First-principles data

| formula | symmetry | case | functional | strain-induced change in total energy [meV atom⁻¹] | avg. in-plane stress (+ = tension) [GPa] |
|---|---|---|---|---|---|
| kesterite CZTSe | I-4 | -2% biaxial strain parallel to (001) | PBEsol | 4.229 | -1.525 |
| ordered Sc0.5In0.25Al0.25N | R-3m | +1.5% biaxial (0001) strain at constant perpendicular cell length | PBEsol | 7.633 | 7.580 |
| Na4ZnAs2 | R-3m | -2.4% biaxial strain parallel to (0001) | PET-MAD-S 1.6 (machine-learned potential) | 4.933 | -1.335 |
| Co2Ni3Ag | P4/mmm | -0.75% biaxial strain in the (001) plane | SevenNet-0 (machine-learned potential) | 0.757 | -1.355 |
| ordered Mg0.2Cd0.4Zn0.4O | R3m | +1% biaxial strain parallel to (10-10) | r2SCAN+rVV10 | 1.347 | 1.639 |
| ordered Mg0.5Zn0.5S0.5Se0.5 | R3m | +3% biaxial strain parallel to (10-10) | LDA | 12.38 | 2.961 |
| zinc metagermanate ilmenite | - | -2.4% biaxial strain parallel to (0001) | PET-OMat-S (machine-learned potential) | 15.89 | -10.51 |
| moganite (silica) | C2/c | +3% biaxial (100) strain at constant perpendicular cell length | PBEsol | 3.073 | 1.176 |